Calculated properties

surface reaction CH3OH_ads → CH3_ads + OH_ads over Ir(111) / RPBE//rev-vdW-DF2 (remark: not checked against measurements) / surface reaction energy ΔE, each adsorbate in its own cell: 0.11 eV
CH3CH2OH + Br → CH3CH2O + HBr reaction with all species adsorbed on W(110) / RPBE//rev-vdW-DF2 (remark: not checked against measurements) / surface reaction energy ΔE, each adsorbate in its own cell: 1.09 eV
the reaction CH3C(CH)NCCH2* → CH3CCH* + CH2CN* on Si-terminated CoSi2(111) / rev-vdW-DF2 (remark: not checked against measurements) / surface reaction energy ΔE, each adsorbate in its own cell: 0.23 eV
C–H bond cleavage of C5H6* to C5H5* and H* over Al-terminated Al3Ta(110) / optB88-vdW//rev-vdW-DF2 (remark: not checked against measurements) / surface reaction energy ΔE, each adsorbate in its own cell: -0.12 eV
BH3(ads) → BH2(ads) + H(ads) on the Rh(111) surface / r2SCAN+rVV10//rev-vdW-DF2 (remark: not checked against measurements; the slab's lower magnetic state isn't used) / surface reaction energy ΔE, each adsorbate in its own cell: -0.12 eV
reaction Cu(hfac)* → Cu(CF3C(O)CC(CF3)O)* + H* on Al-terminated θ-CuAl2(001), hfac: hexafluoroacetylacetonate / RPBE//rev-vdW-DF2 (remark: this method puts whole depositions too far uphill) / surface reaction energy ΔE, each adsorbate in its own cell: 0.81 eV
bare Ru(0001), reaction F* + BF2* → BF3 (ligand's removal by a reducing agent's fragment; following BF3 → BF2* + F*; the grafted B is bonded to one Ru of the surface), 1.01 nm² cell / rev-vdW-DF2//r2SCAN+rVV10 (remark: not checked against measurements) / ΔE to the non-interacting products (reaction energy): -0.32 eV / ΔE_r to the adsorbed product state, prior to desorption: -0.36 eV / product desorption energy: 0.04 eV
clean copper (111) surface, reaction Hf(NMe2)4 → C8H23HfN4* + H* (by C-H scission; Hf(NMe2)4 = tetrakis(dimethylamido)hafnium) at a full inhibitor layer of HCOOH (bound by HCOOH → CHO2* + ½ H2; 6.7 per nm²), less one molecule per cell,, 1.48 nm² of surface per supercell / rev-vdW-DF2//r2SCAN+rVV10 (remark: not checked against measurements; the inhibitors move aside, over an unknown barrier) / reaction energy from the separated reactants to the adsorbed products: -1.59 eV